Calculated properties

- aluminum nitride, beryllium on the aluminum site paired with yttrium on the aluminum site, charge 0, spin 1/2, about C1 symmetry, nucleus: N with 1 Be at 1.79 Å and 3 Al at 1.88 to 1.89 Å, 2.61 Å from the atom with the most spin: r2SCAN on HSE06 geometries e²Qq/h (¹⁴N) 1.20 MHz, net unpaired spin inside the atomic Voronoi polyhedron 0.165 electrons